* (101) surface of α-cristobalite SiO2 with 4.9 Q³ silanols per nm², reaction O-H* + Si(OMe)4 + NH3 → O-Si(OMe)3* + MeOH + NH3 (first ligand exchange), slab area 1.63 nm² per cell: r²SCAN+rVV10 (remark: not checked against measurements) co-adsorption energy of both molecules before reaction (negative if bound) -1.78 eV, reaction energy (from the separated reactants to the separated products) -0.61 eV, reaction energy (from the separated reactants to the separated products, at the best site found) -0.87 eV, reaction energy (from the separated reactants to the adsorbed products, before desorption) -1.79 eV, desorption energy of both gaseous products 1.18 eV
* clean GaP(110), etch step *Ga + *PH2 + HF(g) → *Ga-F + PH3(g) (HF turning PH2 into PH3; once the site has reacted with 2 HF), supercell cross-section 1.25 nm²: r²SCAN+rVV10 zero-point correction to the adsorption energy before reaction 0.04 eV, zero-point correction to the reaction energy (from the separated reactants to the separated products) -0.06 eV
* N vacancy near the amorphous Al2O3/amorphous Si3N4 interface, layer: amorphous Si3N4, distance from interface 2: 1.8 Å, bonded atoms: 3 Si: TASK (remark: one site in one model; the same calculation in HSE06 missed its lab check) effective correlation energy U (charge +2) -0.76 eV, effective correlation energy U (charge +1) 2.29 eV, effective correlation energy U (charge 0) 0.25 eV
* amorphous HfO2 with 6.7 F per nm², surface Hf atom (bonded to 6 O, and to O of the adsorbate; 3.9 Å below the adsorbate-free surface's top heavy atom) beside intact adsorbed HCOOH, coverage 0.84 per nm²: HSE06 ΔSCF on r²SCAN+rVV10 geometries (remark: its lab check passed, but had no case like this; one small patch, and a learned potential made the glass; the surface is metastable, as it has a lower form; at best metastable, as a reacted form is lower; a bond of the surface opens; less sure for a transition metal in a compound) core-level Hf 4f7/2 binding-energy shift (relative to the substrate's own line) 0.58 eV
* rhombohedral perovskite LaAlO3, Nb_Al center: HSE distance from the Nb atom to its nearest neighbour, O (charge -1) 2.10 Å, displacement of the Nb atom from the lattice site (charge -1) 0.00 Å
* aqueous etching of the B–O linkage of the cluster BF2-OSi(OH)3, modelling borosilicate glass, by OH⁻ and N(CH3)4⁺, associative mechanism, 3 additional explicit waters, preformed etchant complex at 1 mol/L: r²SCAN-D4/SMD//B3LYP-D4 (remark: this method missed its lab check; the change with temperature is unreliable) log10 of the Eyring rate per bond in s⁻¹ (80 °C, 1 mol/L of preassociated etchant) 0.1
* polar orthorhombic (Pca21) ZrO2 with Ho on 6.25% of the cation sites and compensating vacancies on 1.56% of the O sites, mechanically free, single Zr30Ho2O63 SQS, monodomain, long axis as 1, polarization as 3, sign of P taken from the fluorite reference: GGA-PBEsol (remark: not checked against measurements) elastic constant C44 76 GPa, elastic constant C55 72 GPa, elastic constant C66 106 GPa
* amorphous Al2O3 on amorphous InGaZnO4, O atom (bonded to 3 Al at 1.77 to 1.88 Å; 4.1 Å from the defect's centre; 3.7 Å into the amorphous Al2O3 from the interface) at an O vacancy with added 2 F (charge 0; 2.4 Å into the amorphous Al2O3 from the interface) in a stack: HSE06 ΔSCF (remark: atoms' shifts narrowly missed their lab check; one small model of the interface) core-level O 1s binding-energy shift (relative to the same atom without the defect) 0.51 eV
* amorphous La2Si2O7 network, reaction Si-O + HCl → Si-Cl + H-O of one molecule with one Si-O bond, at one 1.6 Å bond between the attacked Si (bonded to 4 O) and the leaving O (bonded to 1 Si and 2 La, at 95° and 116° to the bond), selected for its low transition state: PBE0-D3(BJ) on r²SCAN+rVV10 geometries (remark: the same calculation in r2SCAN+rVV10 missed its lab check on reaction energies; a learned potential made the glass; other bonds change too; the search is unsure in glasses with a metal; the molecule falls apart with no barrier; the attacked bond doesn't fully break) reaction energy (from the free gas and the empty glass, negative if favourable) 0.23 eV
* bare Co(0001) slab, Cl atom (bonded to 3 Co of the surface; one of 3 alike) of the adsorbed product of the step MoCl3* → MoCl2* + Cl* (earlier: MoCl5 dissociates at its bond to Cl, then the fragment gives Cl to the face), adsorbed at an areal density of 1.19/nm²: RPBE ΔSCF on r²SCAN+rVV10 geometries (remark: its lab check passed, but had no case like this; the product may have lower forms) core-level Cl 2p3/2 binding energy (from the Fermi level, calibrated to one measured line) 198.61 eV
* reaction Co(tmeda)Cl2* → Co(CH3N(CH3)CH2CHN(CH3)CH3)Cl2* + H* on Si-terminated CoSi2(111) precovered with 5.4 CH3 per nm², 1.49 nm² cell, tmeda: tetramethylethylenediamine: rev-vdW-DF2 (remark: this method missed its lab check on clean surfaces' barriers; the surface itself rearranges; the clean surface was searched harder than the layer; only an estimate, as no saddle converged; the clean surface's value is doubtful) energy of the transition state less that on the clean surface, both relative to the gas 0.51 eV
* amorphous Ga-Zn oxide (Ga:Zn = 1:1), Zn atom (bonded to 4 O at 1.88 to 2.13 Å), defect-free, quenched sample 5: HSE06 on r²SCAN geometries (remark: such values missed their lab check; a learned potential made the glass) quadrupole coupling C_Q of ⁶⁷Zn 31.3 MHz
* oxidative addition reaction Co(CH2CHCH2)(CO)2 + HI → CoH(CH2CHCH2)I(CO)2 in the gas phase: ωB97X-D3(BJ) Hirshfeld charge on the Co in the first reactant -0.01 e, I-H distance (reacting bond in the second reactant) 1.61 Å, I-H Mayer bond order (reacting bond in the second reactant) 0.99, Hirshfeld charge on the I in the second reactant -0.06 e
* beta-Ga2O3 (space group C2/m), Li on Ga's site next to a vacancy of O, on the Ga site with 4 O neighbours at a mean 1.84 Å and the O site with 3 Ga neighbours at a mean 1.91 Å, net spin 2 μB at charge +2 and 1 μB at charge +1: r²SCAN (remark: one charge would lose its carrier to a band; such energies were too low in their lab check) vertical emission energy if radiative (electron capture at charge +2) 2.28 eV
* polar orthorhombic (Pca21) HfO2 with Gd on 12.5% of the cation sites and compensating vacancies on 3.12% of the O sites, (111) film with εxx = εyy = 0% in the film plane, one quasirandom Hf28Gd4O62 supercell, monodomain, index 1 for the long axis, index 3 for the polarization direction relative to fluorite: GGA-PBEsol (remark: not checked against measurements) piezoelectric constant d33,f of a clamped film (along its normal) -0.58 pm/V
* interstitial H in non-crystalline In-Sn oxide of metal ratio In:Sn = 9:1, model 6 (153 atoms/cell): HISS + transition-state theory with r²SCAN prefactors (remark: a learned potential made the glass; the activation energy is too high, to judge by measurements on In-Ga-Zn oxides) log10 of the defect's diffusivity in cm²/s (charge +1, at 100 °C) -22.0, log10 of the defect's diffusivity in cm²/s (charge +1, at 200 °C) -17.5, log10 of the defect's diffusivity in cm²/s (charge +1, at 300 °C) -14.5, log10 of the defect's diffusivity in cm²/s (charge +1, at 400 °C) -12.4
* CHCHCHC* → CHCHCC* + H* step on the (001) face of Al/Cu-terminated η2-CuAl, indexed with b < c < a: r²SCAN+rVV10//rev-vdW-DF2 (remark: not checked against measurements) reaction energy (each species adsorbed separately) 0.81 eV
* Mo2C (space group Pbcn), Na migration by the vacancy mechanism, on Mo's site, paired with a vacancy of Mo, axes a < c < b: r²SCAN Bader charge of Na (at the transition state) 0.77 e, magnetic moment of Na (at the transition state) 0 μB, relaxation volume (at the transition state) 1.3 Å³, shortest Na-C distance (at the transition state) 2.21 Å, shortest Na-Mo distance (at the transition state) 2.80 Å
* (111) surface of cubic bixbyite Y2O3, initially clean, following adsorption of 4.6 HBr nm⁻², removal of one surface atom as H2O(g), 1.94 nm^2 surface supercell: HSE06//r²SCAN+rVV10 (remark: not checked against measurements; a rebuilt layer, which a real surface needn't reach; an upper bound) removal energy (at the easiest site found, with any ligands taken from the surface) 1.28 eV
* β-phase Si3N4 (0001) surface functionalized with fluorine at 6.0 atoms/nm² and NH at 6.0 groups/nm², etch step (*N)2(*NH)SiF + HF(g) + H2O(g) → (*N)(*NH)SiF2 + *NH + H2O(g) (HF breaking the Si-N back bond (to *N), with H2O as the proton's relay), supercell cross-section 1.50 nm²: transition-state theory on RPBE//r²SCAN+rVV10 (remark: r2SCAN+rVV10 missed its lab check on barriers) log10 of the rate constant of crossing the barrier in s⁻¹ (from the adsorbed state, 25 °C) -13.5, log10 of the rate constant of crossing the barrier in s⁻¹ (from the adsorbed state, 250 °C) -3.3
* gaseous B(SiCl3)Cl2, name: dichloro(trichlorosilyl)borane: G0W0@ωB97X-D3(BJ)//ωB97X-D3(BJ) binding energy of occupied level 1 (counted from the highest, with levels of like energy grouped) 11.0 eV, binding energy of occupied level 2 (counted from the highest, with levels of like energy grouped) 12.0 eV, binding energy of occupied level 3 (counted from the highest, with levels of like energy grouped) 12.5 eV, binding energy of occupied level 4 (counted from the highest, with levels of like energy grouped) 13.0 eV, binding energy of occupied level 5 (counted from the highest, with levels of like energy grouped) 13.9 eV, binding energy of occupied level 6 (counted from the highest, with levels of like energy grouped) 14.8 eV
* In-Ga-Zn oxide (amorphous, 3:2:1 metal atomic ratio), O atom (neighbours Ga at 1.85 Å (which has 4 O), In at 2.21 Å (5 O), In at 2.28 Å (6 O), In at 2.32 Å (6 O)), undefected host, quenched structure no. 2, broadening width 1 eV, energies corrected to reproduce the experimental peak in ZnO: r²SCAN with a full core hole (remark: not checked against measurements; a learned potential made the glass) peak cross-section of the O K-edge absorption (1st of 3 peaks) 1.12 Mb, peak cross-section of the O K-edge absorption (2nd of 3 peaks) 1.13 Mb, peak cross-section of the O K-edge absorption (3rd of 3 peaks) 0.72 Mb
* cubic Al (space group Fm-3m, cubic), vacancy-assisted Be migration, substitutional on the Al site, paired with V_Al: optB86b-vdW on r²SCAN geometries (remark: the same calculation in r2SCAN missed its lab check on differences between solutes) activation energy of diffusion with equilibrium vacancies 0.99 eV, activation energy of diffusion at a fixed vacancy concentration 0.46 eV
* initially bare W(110), after adsorbing 7.1 I per nm², 0.85 nm² cell: r²SCAN+rVV10 mean Bader charge before the modification (surface W bonded to 1 I of the added atoms) -0.07 e, mean Bader charge after the modification (surface W bonded to 1 I of the added atoms) 0.15 e, mean length of the intact back bonds to W before the modification (surface W bonded to 1 I of the added atoms) 2.717 Å, mean length of the intact back bonds to W after the modification (surface W bonded to 1 I of the added atoms) 2.724 Å